Relaxed structures from a DFT study of HfCp2Me2 adsorbed on bare θ-TaN(0001), ending in Ta

They can include metastable forms and reference structures, such as a clean host or a free molecule. Learned potentials proposed many of the starting structures, and made any amorphous part.

A slab (C12H16HfN36Ta48), relaxed in r2SCAN+rVV10 with the first 36 atoms held:
113
Lattice="10.1499 0 0 -5.0749 8.79 0 0 0 30" pbc="T T F"
Ta 0 0 5
Ta 5.075 0 5
Ta 2.537 1.465 5
Ta 7.612 1.465 5
Ta 0 2.93 5
Ta 5.075 2.93 5
Ta -2.537 4.395 5
Ta 2.537 4.395 5
Ta 0 5.86 5
Ta 5.075 5.86 5
Ta -2.537 7.325 5
Ta 2.537 7.325 5
N 3.383 0 6.44
N 8.458 0 6.44
N 0.846 1.465 6.44
N 5.921 1.465 6.44
N -1.692 2.93 6.44
N 3.383 2.93 6.44
N 0.846 4.395 6.44
N 5.921 4.395 6.44
N -1.692 5.86 6.44
N 3.383 5.86 6.44
N -4.229 7.325 6.44
N 0.846 7.325 6.44
Ta 0 0 7.88
Ta 5.075 0 7.88
Ta 2.537 1.465 7.88
Ta 7.612 1.465 7.88
Ta 0 2.93 7.88
Ta 5.075 2.93 7.88
Ta -2.537 4.395 7.88
Ta 2.537 4.395 7.88
Ta 0 5.86 7.88
Ta 5.075 5.86 7.88
Ta -2.537 7.325 7.88
Ta 2.537 7.325 7.88
N 3.382 0.002 9.319
N 0.84 1.463 9.327
N 5.921 1.464 9.319
N 3.379 2.93 9.32
N 8.457 2.928 9.322
N 0.846 4.393 9.324
N 5.92 4.396 9.321
N -1.692 5.86 9.319
N 3.384 5.859 9.327
N 0.851 7.323 9.322
N 5.918 7.326 9.328
N 3.385 8.787 9.329
Ta 5.08 -0.001 10.758
Ta 2.531 1.469 10.764
Ta 7.611 1.458 10.77
Ta -0.007 2.93 10.769
Ta 5.072 2.929 10.758
Ta -2.537 4.394 10.76
Ta 2.536 4.395 10.774
Ta 0.003 5.86 10.757
Ta 5.075 5.857 10.775
Ta -2.537 7.33 10.757
Ta 2.543 7.321 10.776
Ta 5.069 8.787 10.785
N 3.398 0.019 12.161
N 0.83 1.476 12.197
N 5.917 1.464 12.18
N 3.381 2.921 12.183
N 8.436 2.933 12.192
N 0.829 4.394 12.194
N 5.927 4.38 12.165
N 3.389 5.843 12.209
N -1.69 5.868 12.168
N -4.214 7.316 12.206
N 0.859 7.318 12.194
N 3.386 8.784 12.212
Ta 5.091 0.017 13.616
Ta 2.53 1.448 13.644
Ta 7.614 1.499 13.645
Ta -0.029 2.928 13.64
Ta 5.049 2.903 13.615
Ta 7.561 4.409 13.628
Ta -0.033 5.864 13.647
Ta -2.481 7.355 13.645
Ta 2.526 4.375 13.661
Ta 5.118 5.863 13.659
Ta 2.557 7.314 13.726
Ta 0.009 0.03 13.767
H -1.541 7.53 15.333
H -0.929 5.587 15.383
C 0.754 7.248 15.414
C 1.132 4.877 15.579
C 2.464 5.636 15.598
C -3.526 6.393 15.564
C 5.247 7.077 15.624
C -3.306 8.785 15.553
C 2.192 7.095 15.815
H 0.321 8.211 15.799
H 2.216 0.932 15.937
C 0.09 5.913 15.913
C -2.562 7.514 15.927
C -4.738 8.538 15.88
H 1.047 3.95 16.148
H 6.748 5.442 16.099
H 3.271 5.202 16.184
H 4.48 6.595 16.219
H 2.536 7.584 16.721
H 10.03 0.201 16.751
Hf -1.261 6.647 17.495
H -2.133 4.101 18.16
H 4.581 0.335 18.442
C -2.219 5.071 18.668
H 0.816 7.985 18.734
H 6.858 5.255 18.81
C -0.275 8.103 18.782
H -1.773 4.962 19.663
H -0.566 8.035 19.837

A slab (C12H16HfN36Ta48), relaxed in rev-vdW-DF2 with the first 36 atoms held:
113
Lattice="10.1844 0 0 -5.0922 8.8199 0 0 0 30.102" pbc="T T F"
Ta 0 0 5.017
Ta 5.092 0 5.017
Ta 2.546 1.47 5.017
Ta 7.638 1.47 5.017
Ta 0 2.94 5.017
Ta 5.092 2.94 5.017
Ta -2.546 4.41 5.017
Ta 2.546 4.41 5.017
Ta 0 5.88 5.017
Ta 5.092 5.88 5.017
Ta -2.546 7.35 5.017
Ta 2.546 7.35 5.017
N 3.394 0 6.462
N 8.487 0 6.462
N 0.849 1.47 6.462
N 5.941 1.47 6.462
N -1.698 2.94 6.462
N 3.395 2.94 6.462
N 0.849 4.41 6.462
N 5.941 4.41 6.462
N -1.698 5.88 6.462
N 3.394 5.88 6.462
N -4.243 7.35 6.462
N 0.849 7.35 6.462
Ta 0 0 7.907
Ta 5.092 0 7.907
Ta 2.546 1.47 7.907
Ta 7.638 1.47 7.907
Ta 0 2.94 7.907
Ta 5.092 2.94 7.907
Ta -2.546 4.41 7.907
Ta 2.546 4.41 7.907
Ta 0 5.88 7.907
Ta 5.092 5.88 7.907
Ta -2.546 7.35 7.907
Ta 2.546 7.35 7.907
N -1.697 5.881 9.35
N 3.394 0.003 9.351
N 0.843 1.468 9.358
N 5.942 1.47 9.351
N 3.39 2.941 9.352
N 8.486 2.939 9.354
N 0.85 4.408 9.355
N 5.941 4.41 9.353
N 3.395 5.879 9.358
N 0.854 7.348 9.353
N 5.939 7.351 9.358
N 3.397 8.817 9.36
Ta 5.098 0 10.794
Ta 2.539 1.475 10.802
Ta 7.636 1.463 10.807
Ta -0.006 2.94 10.807
Ta 5.089 2.94 10.796
Ta -2.546 4.41 10.797
Ta 2.545 4.41 10.812
Ta 0.003 5.881 10.793
Ta 5.092 5.877 10.81
Ta 2.552 7.346 10.811
Ta -2.544 7.356 10.792
Ta 5.087 8.818 10.819
N 3.411 0.02 12.202
N 0.831 1.479 12.238
N 5.937 1.469 12.221
N 3.391 2.932 12.226
N 8.463 2.943 12.233
N 0.831 4.41 12.234
N 5.945 4.396 12.206
N -1.694 5.889 12.21
N 3.404 5.865 12.248
N -4.228 7.344 12.238
N 0.865 7.342 12.234
N 3.399 8.813 12.254
Ta 5.106 0.018 13.659
Ta 2.54 1.454 13.689
Ta 7.64 1.502 13.69
Ta -0.032 2.938 13.683
Ta 5.068 2.918 13.662
Ta 2.531 4.397 13.709
Ta 7.591 4.425 13.671
Ta -0.028 5.884 13.691
Ta 5.137 5.892 13.7
Ta -2.496 7.383 13.684
Ta 0.011 0.024 13.805
Ta 2.566 7.336 13.766
H -0.942 5.617 15.443
H -1.542 7.545 15.378
C 0.749 7.286 15.458
C 1.13 4.916 15.647
C -3.541 6.413 15.609
C -3.314 8.809 15.597
C 2.462 5.669 15.66
C 5.262 7.099 15.68
H 0.314 8.262 15.836
C 2.191 7.135 15.863
C -4.749 8.565 15.929
H 2.23 0.934 15.981
C 0.081 5.954 15.969
C -2.57 7.532 15.975
H 6.769 5.456 16.148
H 1.042 3.979 16.214
H 3.278 5.236 16.248
H 4.497 6.622 16.297
H -0.118 0.213 16.801
H 2.538 7.637 16.772
Hf -1.247 6.726 17.573
H 4.667 0.443 18.344
H -2.112 4.191 18.363
C -2.211 5.194 18.817
H 0.843 8.101 18.783
C -0.252 8.26 18.779
H 6.89 5.386 18.931
H -1.778 5.144 19.833
H -0.588 8.289 19.83

A slab (C12H16HfN36Ta48), relaxed in vdW-DF2 with the first 36 atoms held:
113
Lattice="10.427 0 0 -5.2135 9.03 0 0 0 30.819" pbc="T T F"
Ta 0 0 5.137
Ta 5.214 0 5.137
Ta 2.606 1.505 5.137
Ta 7.82 1.505 5.137
Ta 0 3.01 5.137
Ta 5.214 3.01 5.137
Ta -2.606 4.515 5.137
Ta 2.606 4.515 5.137
Ta 0 6.02 5.137
Ta 5.213 6.02 5.137
Ta -2.606 7.525 5.137
Ta 2.606 7.525 5.137
N 3.475 0 6.616
N 8.689 0 6.616
N 0.869 1.505 6.616
N 6.083 1.505 6.616
N -1.738 3.01 6.616
N 3.475 3.01 6.616
N 0.869 4.515 6.616
N 6.083 4.515 6.616
N -1.738 6.02 6.616
N 3.475 6.02 6.616
N -4.345 7.525 6.616
N 0.869 7.525 6.616
Ta 0 0 8.095
Ta 5.214 0 8.095
Ta 2.606 1.505 8.095
Ta 7.82 1.505 8.095
Ta 0 3.01 8.095
Ta 5.214 3.01 8.095
Ta -2.606 4.515 8.095
Ta 2.606 4.515 8.095
Ta 0 6.02 8.095
Ta 5.213 6.02 8.095
Ta -2.606 7.525 8.095
Ta 2.606 7.525 8.095
N 3.474 0.002 9.572
N 0.865 1.502 9.58
N 6.082 1.504 9.572
N 3.47 3.012 9.575
N 8.688 3.009 9.573
N 0.871 4.514 9.578
N 6.081 4.516 9.575
N -1.737 6.021 9.572
N 3.476 6.019 9.582
N 0.874 7.522 9.576
N 6.081 7.526 9.582
N 3.478 9.026 9.583
Ta -2.606 4.516 11.05
Ta 2.599 1.509 11.061
Ta 7.817 1.496 11.06
Ta -0.005 3.011 11.06
Ta 5.208 3.012 11.052
Ta 2.606 4.518 11.076
Ta 0.005 6.021 11.054
Ta 5.214 6.018 11.072
Ta -2.605 7.531 11.052
Ta 2.613 7.52 11.073
Ta 0.004 9.029 11.051
Ta 5.209 9.026 11.081
N 3.489 0.017 12.488
N 0.85 1.509 12.52
N 6.072 1.503 12.5
N 3.467 3.005 12.515
N 8.662 3.01 12.502
N 0.851 4.519 12.523
N 6.088 4.504 12.487
N -1.728 6.033 12.497
N 3.486 6.008 12.543
N -4.323 7.516 12.537
N 0.883 7.516 12.526
N 3.48 9.02 12.537
Ta 5.222 0.03 13.981
Ta 2.608 1.504 14.019
Ta 7.82 1.542 14.006
Ta -0.04 2.991 13.994
Ta 5.183 2.994 13.989
Ta 7.781 4.5 13.984
Ta -0.036 6.016 14.032
Ta 5.266 6.031 14.04
Ta -2.541 7.543 14.02
Ta 2.59 4.51 14.062
Ta 2.627 7.528 14.106
Ta 0.005 0.042 14.165
H -1.661 7.743 15.818
H -0.88 5.788 15.902
C 0.77 7.45 15.88
C 1.186 5.086 16.121
C 2.503 5.825 16.097
C -3.634 6.614 16.051
C 5.417 7.262 16.11
C -3.415 9.01 16.1
C 2.233 7.309 16.235
H 0.338 8.405 16.25
C -4.859 8.74 16.334
C 0.11 6.114 16.401
C -2.651 7.729 16.415
H 2.217 0.915 16.487
H 6.92 5.651 16.546
H 1.108 4.147 16.658
H 3.321 5.419 16.682
H 4.654 6.775 16.702
H 10.246 0.19 17.146
H 2.603 7.833 17.114
Hf -1.253 6.917 18.035
H 4.75 0.447 18.865
H -2.111 4.367 18.883
H 0.837 8.344 19.246
C -2.218 5.371 19.316
C -0.254 8.476 19.267
H 7.131 5.563 19.416
H -1.794 5.343 20.327
H -0.569 8.466 20.318
